Simulation summary

## CdRb₂SiTe₄ (No. 121)
r²SCAN+rVV10 results
splitting of the top two valence bands: 0.00 eV

## MgBeB14 (Imma)
r²SCAN results
splitting of the top two valence bands: 0.02 eV

## C₈H₁₂F₆N₄O₆S₂Zn (No. 2)
r²SCAN+rVV10 results
splitting of the top two valence bands: 0.08 eV

## Ga₂CaSe₄ (No. 70)
r²SCAN results
splitting of the top two valence bands: 0.00 eV

## C14H10N2O4S (P-1)
r²SCAN+rVV10 results
splitting of the top two valence bands: 0.23 eV

## thortveitite-type In₂Si₂O₇
r²SCAN results
splitting of the top two valence bands: 0.00 eV

## AlGaBaTe₄ (No. 125)
r²SCAN+rVV10 results
splitting of the top two valence bands: 0.00 eV

## C₃H₆N₁₀O₂ (No. 7)
r²SCAN+rVV10 results
splitting of the top two valence bands: 0.00 eV